1. monoclinic W₃Se₄STe (Cm, #8): MS0 (remark: doubtful: it includes the strain energy of another functional's geometry) mixing energy relative to W₃Se₅Te and W₃S₅Te in the Cm structure 1.555 meV per atom
2. W3Se2S3Te (Cm): HSE06+D3(BJ) (remark: doubtful: it includes the strain energy of another functional's geometry) mixing energy relative to W₃Se₅Te and W₃S₅Te in the Cm structure -4.545 meV per atom